First-principles data

crystal, symmetry, case, method, largest principal value of the r2SCAN BTE lattice thermal conductivity tensor at 300 K [W/mK], "isotopically pure average lattice thermal conductivity at 300 K (r2SCAN, BTE) [W/mK]", proportion of heat-carrying phonon scattering due to four-phonon interactions in an r2SCAN BTE calculation at 300 K [%], "κ-weighted median phonon MFP (r2SCAN, BTE, 300 K) [nm]", r2SCAN phonon thermal conductivity in the a direction at 300 K from Boltzmann transport theory [W/mK], "lattice thermal conductivity along the b axis at 300 K (BTE, r2SCAN) [W/mK]"
PdPtS2, I4_122, temperature: 300, r2SCAN, 39.06, 40.76, 13.2, 159.2, 39.06, 39.06